Computed values

## L12 FePd3 in Pm-3m
optB88-vdW results
net moment: 1.07 μB per atom
measured: saturation moment per atom 1 μB (Cu3Au type, approximate value)

## orthorhombic SrPbTiSnO6 in Pmm2, +3% biaxial strain in the (001) plane, other dimensions held
MACE-MPA-0 (machine-learned potential) results
energy relative to the unstrained cell: 21.77 meV/atom
mean in-plane stress, positive in tension: 7.955 GPa

## hexagonal B6N5P in P-6m2
PBE+D3(BJ) results
calculated band gap: 0.48 eV

## tetragonal Ti4H5 in P-42m, -1.5% biaxial strain in the (001) plane
PBE results
strain normal to the (001) plane: 1.798 %